## H-capped 4H-SiC(000$\bar{1}$) with 12.2 H per nm² swapped for I (one H on every top C before exchange), removal of one surface atom as SiI4(g), 0.98 nm² cell
RPBE//r2SCAN+rVV10 results
remark: not checked against measurements; a rebuilt layer, which a real surface needn't reach; an upper bound; on the hexagonally stacked one of this polytype's two terraces
removal energy (at the easiest site found, with any ligands taken from the surface): -1.35 eV

## amorphous indium gallium oxide with an atomic In:Ga ratio of 1:5, 13 non-hydroxyl O atoms (those within 4 Å of the defect) at interstitial H (charge +1; as a hydroxyl; nearest metals Ga at 2.5 Å, Ga at 2.6 Å, In at 2.8 Å, Ga at 2.8 Å and In at 2.9 Å)
r2SCAN meta-GGA results
remark: not checked against measurements; a learned potential made the glass; without the cell's charged background, about 0.2 eV higher per unit of positive charge
mean initial-state O 1s binding-energy shift (relative to the same atoms without the defect): 0.11 eV

## SiF$_{3}$-SiF$_{3}$ silicon cluster model with its Si-Si bond oxidized by HO$_{2}$⁻ in aqueous solution, 3 further explicit waters, etchant at 1 mol/L, multistep oxidation
PBE0-D3(BJ)/SMD//B3LYP-D4 results
remark: this method missed its lab check
Gibbs energy barrier at 25 °C (largest rise from the reactants or any minimum reached first): 28.8 kJ/mol
log10 of the Eyring rate per bond in s⁻¹ (25 °C, 1 mol/L of etchant): 7.7

## amorphous In-Zn oxide (In:Zn = 1:2), O atom (neighbours Zn at 2.02 Å (which has 4 O), Zn at 2.02 Å (4 O), Zn at 2.05 Å (4 O), In at 2.15 Å (5 O); 1.66 Å from the defect) at an O vacancy (charge +2; the missing O was bonded to 1 In and 3 Zn; nearest metals Zn at 1.8 Å, In at 2.5 Å, Zn at 2.5 Å, Zn at 2.6 Å and In at 3.3 Å), 1 eV broadening, energy scale calibrated to ZnO's measured peak
LAK with a full core hole on r2SCAN geometries results
remark: such values missed their lab check; a learned potential made the glass; includes a lasting rearrangement of the glass
onset of the O K-edge absorption (where the cross-section reaches 0.25 Mb): 531.23 eV
centroid of the O K-edge absorption (over 528 to 548 eV): 538.46 eV
peak energy of the O K-edge absorption (1st of 3 peaks): 532.1 eV
peak energy of the O K-edge absorption (2nd of 3 peaks): 535.8 eV
peak energy of the O K-edge absorption (3rd of 3 peaks): 546.3 eV

## non-crystalline In–Ga–Zn oxide with [In]:[Ga]:[Zn] = 3:2:1, O atom (bonded to 2 In, 1 Ga and 1 Zn; 3.79 Å from the defect) at interstitial H (charge +1; as a hydroxyl; nearest metals Zn at 2.4 Å, In at 2.5 Å, Zn at 2.5 Å, Ga at 2.6 Å and Zn at 2.7 Å)
r2SCAN meta-GGA results
remark: not checked against measurements; a learned potential made the glass; without the cell's charged background, about 0.2 eV higher per unit of positive charge; with the core hole its sign may differ
initial-state O 1s binding-energy shift (relative to its element's mean in the defect-free film): 0.61 eV
initial-state O 1s binding-energy shift (relative to the same atom without the defect): 0.08 eV

## initially bare Co(0001), after adsorbing 9.5 Cl per nm², removal of one surface atom as Co(g), 0.63 nm² cell
rev-vdW-DF2//r2SCAN+rVV10 results
remark: not checked against measurements; an upper bound; its electronic state is in doubt
removal energy (at the easiest site found, with any ligands taken from the surface): 5.79 eV

## excess hydrogen atom in a-Ru$_{37}$Ta$_{37}$N$_{26}$, in one cell, at the most stable site, with nearby atoms Ru 1.74, Ru 1.75, Ta 2.17 Å away, without zero-point energy
r2SCAN meta-GGA results
remark: not checked against measurements; a learned potential made the glass
solution energy at the most stable site (per atom, from H2 gas): -0.19 eV

## a Ga vacancy near the interface of SiO2 on the polar faces of Al0.25Ga0.75N, 3.9 Å into the Al0.25Ga0.75N from interface 2, the N face, (000-1), of Al0.25Ga0.75N against SiO2, at a site bonded to 4 N
HSE06 hybrid DFT results
remark: one site in one model; the defect moves or rebonds away from this site; not converged with the cell's size; this method missed its lab check; includes rebonding
vertical level above valence band of Al0.25Ga0.75N (charge +3 to +2): 2.23 eV
relaxation energy after the vertical transition (charge +3 to +2): 1.10 eV
vertical level above valence band of Al0.25Ga0.75N (charge +2 to +3): -0.01 eV
relaxation energy after the vertical transition (charge +2 to +3): 1.15 eV
mass-weighted displacement ΔQ between the charge states (+3/+2): 4.3 amu^½ Å

## non-crystalline In–Ga–Zn oxide with [In]:[Ga]:[Zn] = 5:1:3, O atom (bonded to 2 In and 2 Zn; 3.46 Å from the defect) at an O vacancy holding one H (charge -1; as H on metal; the missing O was bonded to 4 In; nearest metals In at 1.7 Å, In at 1.8 Å, In at 2.2 Å, In at 2.4 Å and Zn at 3.2 Å)
r2SCAN meta-GGA results
remark: not checked against measurements; a learned potential made the glass; it may ionize in a larger cell; metals trap two of the electrons, and in HSE06 such forms are almost never as stable as charge +1; without the cell's charged background, about 0.2 eV higher per unit of positive charge; with the core hole its sign may differ
initial-state O 1s binding-energy shift (relative to its element's mean in the defect-free film): 0.01 eV
initial-state O 1s binding-energy shift (relative to the same atom without the defect): 0.02 eV

## elementary step Ru(CH$_{2}$CHCHCH$_{2}$)(CO)$_{3}$* + * → Ru(CH$_{2}$CHCHCH)(CO)$_{3}$* + H* on Ru(0001)
rev-vdW-DF2 results
remark: this method missed its lab check; a ligand is bound by another atom than usual
activation barrier from the adsorbed reactant: 0.29 eV

## AlN(10-10), with one NH2 on each top Al and one H on each top N, reaction NH2* + H2O2 → OOH* + NH3 (surface group's replacement), 0.93 nm² cell
transition-state theory on r2SCAN+rVV10 results
remark: not checked against measurements; other bonds change too
log10 of the rate of crossing the barrier in s⁻¹ (from the gas at 1 Torr, per free site, 100 °C): 0.6
log10 of the rate of crossing the barrier in s⁻¹ (from the gas at 1 Torr, per free site, 200 °C): 0.6
log10 of the rate of crossing the barrier in s⁻¹ (from the gas at 1 Torr, per free site, 300 °C): 0.6
log10 of the rate of crossing the barrier in s⁻¹ (from the gas at 1 Torr, per free site, 400 °C): 0.6
log10 of the rate constant of crossing the barrier in s⁻¹ (from the adsorbed state, 100 °C): 1.1
log10 of the rate constant of crossing the barrier in s⁻¹ (from the adsorbed state, 200 °C): 3.4

## ZrSi$_{2}$ [#63], zinc diffusing by the vacancy mechanism, on Si's site, paired with a vacancy of Si, axes c < a < b
r2SCAN meta-GGA results
remark: not checked against measurements; activation energies built on it missed their lab check
migration barrier (along [001]): 1.29 eV
upper bound on the migration barrier (within the (010) plane): 1.38 eV
upper bound on the migration barrier (in all three dimensions): 1.80 eV
top of the highest hop in which the guest moves (above the lowest guest-vacancy pair): 1.27 eV

## rutile GeO$_{2}$, clean (110) surface, ordered monolayer of the thiol C10H5F17S (R-SH → RS* + H*, R = 1H,1H,2H,2H-perfluorodecyl, H* on a surface anion), 2.24 molecules per nm², 2 per cell
BEEF-vdW on rev-vdW-DF2 geometries results
remark: not checked against measurements; sensitive to the slab's thickness
reaction energy per molecule (from the uncoated surface and the gas, negative if favourable): -1.92 eV

## polar orthorhombic (Pca21) Hf0.5Zr0.5O2 with Ca on 3.12% of the cation sites and W on 3.12% of the cation sites, stress-free, one quasi-random Hf15Zr15CaWO64 cell
HSE06 hybrid DFT results
remark: not checked against measurements
lattice constant a: 5.266 Å
lattice constant b: 5.050 Å
lattice constant c: 5.080 Å

## reaction Ir(EtCp)(chd)* + O* → Ir(cyclo[C(CH2CH2)CHCHCHCH])(chd)* + OH* on Ir(100), chd: 1,3-cyclohexadiene
RPBE//rev-vdW-DF2 results
remark: this method puts whole depositions too far uphill; an adsorbed state has a lower form, perhaps behind a barrier; an adsorbate's ring lies on the surface, and has nearly left its metal
reaction energy (each species adsorbed separately): -2.49 eV

## Ni$_{2}$Al$_{3}$ [#164], Sn solute, rich limits set by the pure elements or spontaneous vacancies, ignoring other compounds
PBEsol on r2SCAN geometries results
remark: the same calculation in r2SCAN missed its lab check; this route is in doubt
equilibrium activation energy of diffusion by Ni vacancies, from its most stable site (Ni-rich): 6.90 eV
equilibrium activation energy of diffusion by Al vacancies, from its most stable site (Ni-rich): 2.62 eV
equilibrium activation energy of diffusion by Ni vacancies, from its most stable site (Al-rich): 2.76 eV
equilibrium activation energy of diffusion by Al vacancies, from its most stable site (Al-rich): 3.66 eV

## reaction SiH$_{3}$Cl* → SiH$_{3}$* + Cl* on Si-terminated NiSi$_{2}$(111) precovered with 5.2 CH$_{2}$CHCH$_{2}$ per nm², 1.15 nm² cell
rev-vdW-DF2 results
remark: this method missed its lab check on clean surfaces' barriers; the surface itself rearranges; the layer has a lower arrangement that the search missed; the layer rearranges into a higher form than its reference, and a lower one may exist; the search may have missed a lower arrangement of the layer; only an estimate, as no saddle converged
activation barrier from the adsorbed reactant: 2.21 eV
reverse activation barrier from the separately adsorbed products: 2.61 eV

## a-SiO$_{2}$ with 2.1 OSiMe3/nm² and 2.1 OH/nm², C atom (in C11H20O2; bonded to 3 H and C; one of 6 alike) of reacted 2,2,6,6-tetramethyl-3,5-heptanedione (enol) (turned into C12H23O2 (with CH3 from the slab, on Si)), coverage 0.69 per nm²
PBEsol ΔSCF on r2SCAN+rVV10 geometries results
remark: not checked against measurements; one small patch, and a learned potential made the glass; the surface is metastable, as it has a lower form; other products may be lower
core-level C 1s binding-energy shift (relative to C bonded to 3 H and C in gaseous Hthd, a mean over 6 such atoms): -1.02 eV

## H interstitial in amorphous In-Sn-Zn-O (In:Sn:Zn = 3:1:2), mean over sites
HSE06 + transition-state theory with r2SCAN prefactors results
remark: a learned potential made the glass; not checked against measurements; in r2SCAN it would probably ionise first at some sites; a larger cell would probably lower r2SCAN's barrier at some sites
log10 of the lowest-barrier hop's rate per second (charge -1, H moves among the metals, at 100 °C): 2.6
log10 of the lowest-barrier hop's rate per second (charge -1, H moves among the metals, at 250 °C): 5.6

## O vacancy plus N close to the interface between orthorhombic-phase HfO$_{2}$(100) and amorphous SiO$_{2}$, 0.3 Å into the orthorhombic HfO2 from interface 1
r2SCAN meta-GGA results
remark: one site in one model; shallow levels aren't counted; the defect moves or rebonds away from this site; includes a wider rearrangement of the stack; a more oxidized form may be more stable
stable charge with the Fermi level at the VBM of orthorhombic HfO2: 5 e
stable charge with the Fermi level at the CBM of orthorhombic HfO2: -1 e

## ZrSiO$_{4}$ [#141], phosphorus–phosphorus complex (P$_\text{Si}$–P$_\text{Si}$), charge 0, Cs symmetry, atom: the defect's P with the shorter distance to its nearest O, with 4 O as neighbours
r2SCAN meta-GGA results
remark: the structure may be metastable in r2SCAN
on-site force constant (stiffest axis, with all other atoms held): 72.6 eV/Å²
on-site force constant (middle axis, with all other atoms held): 59.0 eV/Å²
on-site force constant (softest axis, with all other atoms held): 53.9 eV/Å²

## NH$_{3}$* → NH$_{2}$* + H* on Mo(110) already carrying 1.8 × 10¹⁴ CH$_{2}$CHCHCH$_{2}$/cm², 1.12 nm² cell
optB88-vdW//rev-vdW-DF2 results
remark: not checked against measurements; the layer has a lower arrangement that the search missed
reaction energy (each species adsorbed separately): -1.08 eV

## t-HfO$_{2}$ (101) slab in vacuum (P42/nmc, 6 cation layers), indexed on a 3.6 × 3.6 × 5.2 Å cell, with 2 H2O taken up on each face, doped with 1 Al for Hf and 1 interstitial H per 45 Å² cell, dopants in the second cation layer at the face with the lower vacuum level before doping
r2SCAN on r2SCAN+rVV10 geometries results
remark: not checked against measurements; the doped film is only metastable; sensitive to the arrangement of H
change on doping in the vacuum-level step (face with the higher vacuum level before doping minus face with the lower vacuum level before doping): -0.16 eV

## freestanding (101)-oriented Hf$_{0.5}$Zr$_{0.5}$O$_{2}$ thin film 8 cation layers thick, cut from the ferroelectric orthorhombic Pca2_1 phase, polar axis c, Hf and Zr in alternate planes, at +1.5% biaxial strain, with 1 × (OH⁻ added on the positive face and H⁺ added on the negative face) per 38 Å² cell
r2SCAN+rVV10 results
remark: not checked against measurements
mean bond length of O bound to 2 cations (at the polarization's negative face): 1.98 Å
mean Bader charge of O bound to 2 cations (at the polarization's negative face): -1.25 e
mean bond length of O bound to 3 cations (at the polarization's negative face): 2.16 Å
mean Bader charge of O bound to 3 cations (at the polarization's negative face): -1.32 e
mean bond length of OH bound to 2 cations (at the polarization's negative face): 2.24 Å
mean Bader charge of OH bound to 2 cations (at the polarization's negative face): -0.71 e